{"formula": "3C-SiC", "case": "Er-on-Si substitution", "xc": "DFT-HSE06", "r_min(Er–C), charge state q = +1 [Å]": 2.20, "displacement of Er from the lattice site in charge state +1 [Å]": 0.18, "r_min(Er–C), charge state q = 0 [Å]": 2.20, "displacement of Er from the lattice site in charge state 0 [Å]": 0.17, "r_min(Er–C), charge state q = -1 [Å]": 2.20, "displacement of Er from the lattice site in charge state -1 [Å]": 0.01}